Crystal	Symmetry	Case	Functional	Compression modulus [GPa]
ordered AlAs₀.₅P₀.₅	P6̄m2	superlattice period 1 + 1	PBEsol	100
Zn₃Cd₃SeSTe₄	P1	superlattice period 2 + 2	Stillinger-Weber (force field)	58